crystal & case & functional & length of the new Si-N bond in the product [Å] \\
\hline
β-Si3N4(0001) with 6.0 NH2 and 6.0 NH per nm² & reaction N-H* + SiH2(NMe2)2 → N-SiH2(NMe2)* + HNMe2 (first ligand exchange), 1.50 nm² cell & r2SCAN+rVV10 & 1.71 \\